Computed values

hexagonal Y-Ru-Ga-Sn compound Y₃RuGa₃Sn₂ [P6̄2m]
functional: r2SCAN
reflectivity (450 nm): 55 %
reflectivity (550 nm): 49 %
reflectivity (633 nm): 46 %
reflectivity (650 nm): 46 %

orthorhombic YAu₂Ge (yttrium gold germanide) [Cmcm]
functional: r2SCAN
reflectivity (450 nm): 56 %
reflectivity (550 nm): 57 %
reflectivity (633 nm): 52 %
reflectivity (650 nm): 51 %

tetragonal Ta-Co-Ga compound TaCoGa₅ [P4/mmm]
functional: r2SCAN
reflectivity (450 nm): 50 %
reflectivity (550 nm): 49 %
reflectivity (633 nm): 51 %
reflectivity (650 nm): 52 %

orthorhombic TaCrB (tantalum chromium boride) [Pnma]
functional: r2SCAN
reflectivity (450 nm): 52 %
reflectivity (550 nm): 53 %
reflectivity (633 nm): 53 %
reflectivity (650 nm): 53 %

ScPd2Zn2 [C2/m]
functional: r2SCAN
reflectivity (450 nm): 43 %
reflectivity (550 nm): 55 %
reflectivity (633 nm): 60 %
reflectivity (650 nm): 60 %

tetragonal La-Ir-Pd-Ga compound LaIrPdGa₂ [P4/nmm]
functional: r2SCAN
reflectivity (450 nm): 51 %
reflectivity (550 nm): 51 %
reflectivity (633 nm): 54 %
reflectivity (650 nm): 55 %

NiPtGa [Pnma]
functional: r2SCAN
reflectivity (450 nm): 47 %
reflectivity (550 nm): 57 %
reflectivity (633 nm): 60 %
reflectivity (650 nm): 61 %

monoclinic PtTi₂Se₆ (platinum titanium selenide) [C2/m]
functional: r²SCAN+rVV10
reflectivity (450 nm): 37 %
reflectivity (550 nm): 36 %
reflectivity (633 nm): 37 %
reflectivity (650 nm): 38 %

tetragonal Ca-Ni-Ga compound CaNi₄Ga₂ [P4₂/mnm]
functional: r2SCAN
reflectivity (450 nm): 51 %
reflectivity (550 nm): 60 %
reflectivity (633 nm): 63 %
reflectivity (650 nm): 63 %

monoclinic Mg-Zn-Ga compound Mg₄Zn₃Ga₄ [P2/m]
functional: r2SCAN
reflectivity (450 nm): 74 %
reflectivity (550 nm): 80 %
reflectivity (633 nm): 76 %
reflectivity (650 nm): 75 %

tetragonal Zr-Fe-Co compound Zr₂FeCo [P4/mmm]
functional: r2SCAN
reflectivity (450 nm): 51 %
reflectivity (550 nm): 51 %
reflectivity (633 nm): 51 %
reflectivity (650 nm): 51 %

MnCrS4 [P2/m]
functional: r²SCAN+rVV10
reflectivity (450 nm): 38 %
reflectivity (550 nm): 35 %
reflectivity (633 nm): 34 %
reflectivity (650 nm): 34 %

RhAuZn2 [I4/mmm]
functional: r2SCAN
reflectivity (450 nm): 44 %
reflectivity (550 nm): 51 %
reflectivity (633 nm): 58 %
reflectivity (650 nm): 59 %

monoclinic Cu-Ag-Zn-Al compound Cu₂AgZn₂Al₂ [C2/m]
functional: r2SCAN
reflectivity (450 nm): 70 %
reflectivity (550 nm): 74 %
reflectivity (633 nm): 76 %
reflectivity (650 nm): 77 %

monoclinic Sr-Ni-Sn compound Sr₃Ni₂Sn₄ [C2/m]
functional: r2SCAN
reflectivity (450 nm): 48 %
reflectivity (550 nm): 43 %
reflectivity (633 nm): 45 %
reflectivity (650 nm): 45 %

SrLaIn2 [P21/m]
functional: r2SCAN
reflectivity (450 nm): 43 %
reflectivity (550 nm): 50 %
reflectivity (633 nm): 51 %
reflectivity (650 nm): 50 %

orthorhombic AcAsO [Cmcm]
functional: r2SCAN
reflectivity (450 nm): 24 %
reflectivity (550 nm): 14 %
reflectivity (633 nm): 33 %
reflectivity (650 nm): 35 %

Pd4PtCu3 [Pmma]
functional: r2SCAN
reflectivity (450 nm): 61 %
reflectivity (550 nm): 65 %
reflectivity (633 nm): 67 %
reflectivity (650 nm): 68 %

orthorhombic PdZr₆N₄ (palladium zirconium nitride) [Cmcm]
functional: r2SCAN
reflectivity (450 nm): 48 %
reflectivity (550 nm): 58 %
reflectivity (633 nm): 61 %
reflectivity (650 nm): 62 %

Pd5AgGe [P4/mmm]
functional: r2SCAN
reflectivity (450 nm): 52 %
reflectivity (550 nm): 58 %
reflectivity (633 nm): 59 %
reflectivity (650 nm): 60 %

Mo2B3 [Cmcm]
functional: r2SCAN
reflectivity (450 nm): 55 %
reflectivity (550 nm): 64 %
reflectivity (633 nm): 68 %
reflectivity (650 nm): 69 %

hexagonal Gd-Ru compound GdRu₂ [P6₃/mmc]
functional: r2SCAN
reflectivity (450 nm): 59 %
reflectivity (550 nm): 64 %
reflectivity (633 nm): 63 %
reflectivity (650 nm): 63 %

tetragonal Fe-Co-Zn compound FeCo₂Zn [P4/mmm]
functional: r2SCAN
reflectivity (450 nm): 60 %
reflectivity (550 nm): 58 %
reflectivity (633 nm): 62 %
reflectivity (650 nm): 63 %

orthorhombic CaNi₅As₃ (calcium nickel arsenide) [Cmcm]
functional: r2SCAN
reflectivity (450 nm): 43 %
reflectivity (550 nm): 53 %
reflectivity (633 nm): 58 %
reflectivity (650 nm): 57 %

tetragonal Ti-Ir-In compound Ti₅Ir₄In [P4/mmm]
functional: r2SCAN
reflectivity (450 nm): 55 %
reflectivity (550 nm): 56 %
reflectivity (633 nm): 52 %
reflectivity (650 nm): 52 %

monoclinic BaIrO3 [C2/m]
functional: r2SCAN
reflectivity (450 nm): 18 %
reflectivity (550 nm): 14 %
reflectivity (633 nm): 22 %
reflectivity (650 nm): 26 %

hexagonal BaTaS₃ (barium tantalum sulfide) [P6₃/mmc]
functional: r2SCAN
reflectivity (450 nm): 31 %
reflectivity (550 nm): 29 %
reflectivity (633 nm): 23 %
reflectivity (650 nm): 22 %

cubic Rh₃Si₇ (rhodium silicide) [Im3̄m]
functional: r2SCAN
reflectivity (450 nm): 53 %
reflectivity (550 nm): 51 %
reflectivity (633 nm): 48 %
reflectivity (650 nm): 48 %

cubic Li-Pa-Ni compound LiPaNi₄ [F4̄3m]
functional: r2SCAN
reflectivity (450 nm): 58 %
reflectivity (550 nm): 54 %
reflectivity (633 nm): 56 %
reflectivity (650 nm): 57 %

Hf4AlC2Bi [P-6m2]
functional: r2SCAN
reflectivity (450 nm): 42 %
reflectivity (550 nm): 52 %
reflectivity (633 nm): 53 %
reflectivity (650 nm): 55 %

Sc5NiCu4 [P4/mmm]
functional: r2SCAN
reflectivity (450 nm): 30 %
reflectivity (550 nm): 34 %
reflectivity (633 nm): 44 %
reflectivity (650 nm): 47 %

Zr4PdN2 [Cmcm]
functional: r2SCAN
reflectivity (450 nm): 45 %
reflectivity (550 nm): 49 %
reflectivity (633 nm): 52 %
reflectivity (650 nm): 52 %